First-principles data

formula, space group, method, remark, calculated band gap [eV]
HoPaS4, P2/m, DFT-HSE06, 4f levels left out, 2.39
Na3CrN3, Cmc21, DFT-HSE06, -, 1.37
RbCrP2Se5S2, C2, DFT-HSE06, -, 2.51
RbZrCl5, C2/c, DFT-HSE06, -, 4.17
Ca3Au2Ga9, Immm, DFT-r2SCAN, -, 0.00
Nb2FeRuAs2, Pm, DFT-HSE06, -, 1.05
Sr2Cu2HfS5, C2/m, DFT-HSE06, -, 1.06
Rb2SrU2O7, I4/mmm, DFT-HSE06, -, 3.77